OH-terminated anatase TiO$_2$(001) (4.7 terminal OH nm⁻²), surface Ti atom (bonded to 6 O; 1.5 Å below the adsorbate-free surface's top heavy atom) beside the adsorbed product of the step O-H* + TiCl4 → O-TiCl3* + HCl, coverage 0.78 per nm²; HSE06 ΔSCF on r2SCAN+rVV10 geometries (remark: its lab check passed, but had no case like this; the real surface's full reconstruction is left out; the product may have lower forms; less sure, as electrons probably drifted into a level that the hole pulls down; less sure for a transition metal in a compound); Ti 2p3/2 binding energy shift relative to the substrate peak -0.06 eV
O-WCl$_4$*-bearing amorphous Al$_2$O$_3$ surface with 7.2 OH per nm², made by O-H* + WCl$_5$ → O-WCl$_4$* + HCl, H2 adsorbed, 1.11 nm² cell; ωB97M-V//r2SCAN+rVV10 (remark: not checked against measurements; one patch of a glass that a learned potential made; the precursor's own reaction is doubtful; the slab has a lower form); molecular adsorption energy (negative if bound) -0.08 eV